{"formula": "La3 Ni2 Si3 (010) surface", "sg": "Cmcm", "case": "10.9 Å film", "xc": "MACE-MPA-0 (machine-learned potential)", "specific surface energy [J/m²]": 0.8}
{"formula": "Sc2ZrN3", "sg": "Immm", "case": "(001) surface, 19.1 Å film", "xc": "HSE12s", "remark": "doubtful: it includes the strain energy of another functional's geometry", "specific surface energy [J/m²]": 2.9}
{"formula": "Hg2 Mg1 S1 Se2 (110) surface", "sg": "Cmc21", "case": "12.6 Å film", "xc": "LDA", "remark": "doubtful: it includes the strain energy of another functional's geometry", "specific surface energy [J/m²]": 0.4}
{"formula": "Au8 Rh1 (001) surface", "sg": "I4/mmm", "case": "4.1 Å film", "xc": "PBEsol", "specific surface energy [J/m²]": 1.4}